{"formula": "MoReTe4", "case": "2D sheet", "xc": "GGA-PBEsol", "density of electronic states g(E) within roughly 0.2 eV on either side of the Fermi level [states/eV per atom]": 0.374}
{"formula": "TiBaTe3", "sg": "P63/mmc, No. 194", "xc": "GGA-PBE", "density of electronic states g(E) within roughly 0.2 eV on either side of the Fermi level [states/eV per atom]": 0.461}
{"formula": "Zn4MgO5", "sg": "R3m, No. 160", "xc": "GGA-PBEsol", "hole effective mass (harmonic mean over directions) [mₑ]": 0.538}
{"formula": "NiS (nickel(II) sulfide)", "sg": "Fm-3m, No. 225", "case": "+1.5% strain applied along the [111] axis", "experimental value": "unstrained NiS (phase not stated): density 5.6 g/cm³", "xc": "GGA-PBE", "a-axis lattice constant [Å]": 4.744, "mass per unit volume [g/cm^3]": 5.646, "mean distance to the closest neighbouring atom [Å]": 2.372, "distance from nickel to the closest atom in its first coordination shell [Å]": 2.372, "largest Ni–ligand distance in the first coordination shell [Å]": 2.372, "avg. transverse strain εT [%]": -0.544}